* Co₃GeSi₂ [Cmmm], (010) biaxial strain, ε_∥ = +2%, ε_⊥ = 0: PBEsol average nearest-neighbor distance 2.409 angstrom, minimum first-shell distance around Si 2.380 angstrom, longest center-to-vertex distance in the Si coordination polyhedron 2.866 angstrom
* W-Mo compound WMo [Cmme], (010) biaxial strain, ε_∥ = +2%, ε_⊥ = 0: PBE average nearest-neighbor distance 2.766 angstrom, minimum first-shell distance around Mo 2.766 angstrom, longest center-to-vertex distance in the Mo coordination polyhedron 2.802 angstrom
* AlInP2 [P3m1], on the lattice of AlInAs2: PBEsol average nearest-neighbor distance 2.494 angstrom, average distance from the P site to the atoms in its nearest-neighbour shell 2.590 angstrom
* LaScSi₂O₇ [C2], fixed LaLuSi₂O₇ cell: PBEsol average nearest-neighbor distance 1.765 angstrom, average nearest-neighbor distance at the 6-coordinate Sc site 2.161 angstrom
* NbPt₂Se₃S₃, 2D slab: PBE+D3(BJ) average nearest-neighbor distance 2.468 angstrom, thickness between the outermost atoms 13.29 angstrom, a 3.568 angstrom, average nearest-neighbor distance at the 6-coordinate Nb site 2.570 angstrom
* Mo2Re2S7Se [P3m1], +4.5% biaxial strain in the (0001) plane, other dimensions held: PBE+D3(BJ) average nearest-neighbor distance 2.425 angstrom, minimum first-shell distance around Se 2.557 angstrom, longest center-to-vertex distance in the Se coordination polyhedron 2.557 angstrom
* mercury cadmium selenide (HgCdSe₂) [P3m1], fixed HgZnSe₂ cell: PBEsol average nearest-neighbor distance 2.544 angstrom, average nearest-neighbor distance at the 4-coordinate Cd site 2.538 angstrom
* niobium sulfide (NbS₂), 2D slab: PBE average nearest-neighbor distance 2.483 angstrom, thickness between the outermost atoms 3.122 angstrom, a 3.345 angstrom, average nearest-neighbor distance at the 6-coordinate Nb site 2.483 angstrom
* VPbO4 [Cmmm], on the lattice of VSnO4: PBEsol average nearest-neighbor distance 1.903 angstrom, average nearest-neighbor distance at the 6-coordinate Pb site 2.111 angstrom
* gallium selenide (GaSe) [P6₃/mmc], (112̄0) biaxial strain, ε_∥ = +3%, ε_⊥ = 0: PBE average nearest-neighbor distance 2.835 angstrom, minimum first-shell distance around Ga 2.835 angstrom, longest center-to-vertex distance in the Ga coordination polyhedron 2.864 angstrom
* TiO2 [P6422], -3% biaxial strain in the (0001) plane, other dimensions held: PBEsol average nearest-neighbor distance 1.786 angstrom, minimum first-shell distance around O 1.786 angstrom, longest center-to-vertex distance in the O coordination polyhedron 1.786 angstrom
* hafnium niobium oxide (HfNb₃O₈) [Cmmm], uniaxial [100] strain of +1.6%, laterally clamped: PBEsol average nearest-neighbor distance 2.044 angstrom, minimum first-shell distance around Nb 2.024 angstrom, longest center-to-vertex distance in the Nb coordination polyhedron 2.064 angstrom
* AlTaN₂O [C2/m], (001) biaxial strain, ε_∥ = +2.4%, ε_⊥ = 0: PBEsol average nearest-neighbor distance 1.941 angstrom, minimum first-shell distance around O 1.996 angstrom, longest center-to-vertex distance in the O coordination polyhedron 1.996 angstrom
* Pd-Pt-Ni compound Pd₂PtNi₅ [Cmmm], fixed Fe₂PtNi₅ cell: PBEsol average nearest-neighbor distance 2.480 angstrom, average nearest-neighbor distance at the 12-coordinate Pd site 2.520 angstrom
* pyrochlore Ca₂Ta₂O₇, (111) biaxial strain, ε_∥ = +1.5%, ε_⊥ = 0: PBEsol average nearest-neighbor distance 2.063 angstrom, minimum first-shell distance around O 1.976 angstrom, longest center-to-vertex distance in the O coordination polyhedron 2.284 angstrom
* copper cobalt manganese germanide (CuCo₂MnGe₂) [P3̄m1], [11̄00]–[0001] shear strain: +6.75%: PBEsol average nearest-neighbor distance 2.394 angstrom, minimum first-shell distance around Co 2.319 angstrom, longest center-to-vertex distance in the Co coordination polyhedron 2.730 angstrom